{"formula": "BiGaHfO5", "sg": "C2/c", "xc": "DFT (r2SCAN)", "hole effective mass at 14° from the a* axis [m_e]": 0.70, "b-axis hole effective mass [m_e]": 0.81, "m_h* (14° from c) [m_e]": 3.2}
{"formula": "CrTlCl₃", "sg": "#62", "xc": "r2SCAN+U+rVV10", "magnetic moment [Bohr magnetons per atom]": 0.0}